1. Nb5Cr in Cmmm: HSE12s DOS near E_F (about ±0.2 eV) 1.040 states/eV per atom
2. TiAu2Al, (110) slab, ~9 Å thick: TASK DOS near E_F (about ±0.2 eV) 0.434 states/eV per atom, spin polarisation near the Fermi level 39.43 %, largest atomic spin magnetic moment 1.387 Bohr magnetons
3. Ba3Ge4 in Immm, (100) surface, 4.2 Å film: PET-MAD-S 1.6 (machine-learned potential) γ_surf 0.6 J m⁻²
4. Mg4N2HF in Imma, No. 74: DFT (r2SCAN) strong-absorption onset (α = 10 μm⁻¹) 4.118 eV, reflectivity R(λ = 589 nm) 13.34 %, index of refraction at 589 nm 2.150, k at 589 nm 0.039, index of refraction at 193 nm 1.908, k at 193 nm 1.088